Rh(Me-amd)(CO)<sub>2</sub>-based thermal ALD of rhodium on rhodium (111) with H<sub>2</sub>O<sub>2</sub> as the second reactant (doses: 10 Pa for 2 s then 100 Pa for 10 s, with 5 s purges, Me-amd: N,N'-dimethylacetamidinate) was studied in a mean-field microkinetic model on RPBE//rev-vdW-DF2 (worse than guessing on published processes) (remark: this model missed its lab check; depends on steps whose barriers are unknown; the model has no sink for the precursor's carbon, so any that stays limits growth; unlimited, CVD-like growth from an endless supply of gas), where its net growth per cycle of rhodium at a deposition temperature of 100 °C equals 1.3 atoms/nm².
thermal ALD of RhSi on silicon-terminated RhSi(011) (MnP structure type, b < a < c) with RhCl3 as the precursor followed by SiH3Cl as the co-reactant (doses: 10 Pa for 2 s then 100 Pa for 10 s, with 5 s purges) was studied in a mean-field microkinetic model on RPBE//rev-vdW-DF2 (worse than guessing on published processes) (remark: this model missed its lab check; growth from the precursor alone may be false; some by-products' volatility is assumed; saturation is unsure, as dense layers rebuild the surface; unlimited, CVD-like growth from an endless supply of gas, off the film's composition), where its net growth per cycle of rhodium at a deposition temperature of 400 °C equals 28000 atoms/nm² and its net growth per cycle of silicon at a deposition temperature of 400 °C equals 64 atoms/nm².